DFT results

With DFT (r2SCAN), we obtain for Y₃Ag₄Sn₂Si₂ (Immm, No. 71) an electrons per atom (filled shells, Y 4d) of 2.1, a band centre from the Fermi level (filled shells, Y 4d) of -2.40 eV, an electrons per atom (filled shells, Ag 4d) of 9.7, a band centre from the Fermi level (filled shells, Ag 4d) of -5.56 eV, an electrons per atom (filled shells, Sn 5s) of 1.4 and a band centre from the Fermi level (filled shells, Sn 5s) of -7.90 eV. Calculations on Ca₃Pt (Cmcm, No. 63) with r2SCAN+rVV10 yield an electrons per atom (filled shells, Pt 5d) of 9.5 and a band centre from the Fermi level (filled shells, Pt 5d) of -3.15 eV. With DFT (r2SCAN), we obtain for AgIrVO₆ (P3̄1c, No. 163) an electrons per atom (filled shells, Ag 4d) of 9.5, a band centre from the Fermi level (filled shells, Ag 4d) of -2.55 eV, an electrons per atom (filled shells, Ir 5d) of 6.2, a band centre from the Fermi level (filled shells, Ir 5d) of -5.08 eV, an electrons per atom (filled shells, V 3d) of 2.9 and a band centre from the Fermi level (filled shells, V 3d) of -4.38 eV. With DFT (r2SCAN), we obtain for SrYb₂(PO₄)₂·2H₂O (C2/m, No. 12) an electrons per atom (filled shells, P 3p) of 1.0, a band centre from the Fermi level (filled shells, P 3p) of -9.36 eV, an electrons per atom (filled shells, O 2p) of 4.8 and a band centre from the Fermi level (filled shells, O 2p) of -7.27 eV. Calculations on Ba₂Pd₄PtBi₃ (P4̄m2, No. 115) with r2SCAN+rVV10 yield an electrons per atom (filled shells, Bi 6s) of 1.7, a band centre from the Fermi level (filled shells, Bi 6s) of -11.24 eV, an electrons per atom (filled shells, Bi 6p) of 3.6 and a band centre from the Fermi level (filled shells, Bi 6p) of -2.99 eV. Calculations on C2H2AgN3 (P-1) with r2SCAN+rVV10 yield an electrons per atom (filled shells, Ag 4d) of 9.8, a band centre from the valence band top (filled shells, Ag 4d) of -1.87 eV, an electrons per atom (filled shells, C 2p) of 2.5, a band centre from the valence band top (filled shells, C 2p) of -5.80 eV, an electrons per atom (filled shells, N 2p) of 3.6 and a band centre from the valence band top (filled shells, N 2p) of -4.64 eV. Calculations on Ba₃Te₄O₁₁ (P1̄, No. 2) with DFT (r2SCAN) yield an electrons per atom (filled shells, O 2p) of 5.1 and a band centre from the valence band top (filled shells, O 2p) of -2.11 eV. With DFT (r2SCAN), we obtain for La₆Co₂Ga (Immm, No. 71) an electrons per atom (filled shells, Ga 4s) of 1.2, a band centre from the Fermi level (filled shells, Ga 4s) of -5.88 eV, an electrons per atom (filled shells, Ga 4p) of 2.1 and a band centre from the Fermi level (filled shells, Ga 4p) of -1.38 eV. Calculations on BiOSe (I4/mmm, No. 139) with DFT (r2SCAN) yield an electrons per atom (filled shells, Bi 6s) of 1.8, a band centre from the valence band top (filled shells, Bi 6s) of -9.81 eV, an electrons per atom (filled shells, Bi 6p) of 1.5, a band centre from the valence band top (filled shells, Bi 6p) of -4.45 eV, an electrons per atom (filled shells, O 2p) of 4.9 and a band centre from the valence band top (filled shells, O 2p) of -3.93 eV. Calculations on NaY₂OsO₆ (P2₁/c, No. 14) with DFT (r2SCAN) yield an electrons per atom (filled shells, Y 4d) of 1.2, a band centre from the valence band top (filled shells, Y 4d) of -3.97 eV, an electrons per atom (filled shells, Os 5d) of 5.2, a band centre from the valence band top (filled shells, Os 5d) of -4.38 eV, an electrons per atom (filled shells, O 2p) of 5.0 and a band centre from the valence band top (filled shells, O 2p) of -3.46 eV. Calculations on Y3RuAl3Ge2 (P-62m) with DFT (r2SCAN) yield an electrons per atom (filled shells, Y 4d) of 2.1, a band centre from the Fermi level (filled shells, Y 4d) of -2.48 eV, an electrons per atom (filled shells, Ru 4d) of 7.5, a band centre from the Fermi level (filled shells, Ru 4d) of -1.99 eV, an electrons per atom (filled shells, Al 3p) of 2.1 and a band centre from the Fermi level (filled shells, Al 3p) of -3.12 eV. With DFT (r2SCAN), we obtain for Zr2IrZn (P21/m) an electrons per atom (filled shells, Zr 4d) of 3.2, a band centre from the Fermi level (filled shells, Zr 4d) of -2.29 eV, an electrons per atom (filled shells, Ir 5d) of 8.0, a band centre from the Fermi level (filled shells, Ir 5d) of -3.26 eV, an electrons per atom (filled shells, Zn 3d) of 9.9 and a band centre from the Fermi level (filled shells, Zn 3d) of -7.43 eV.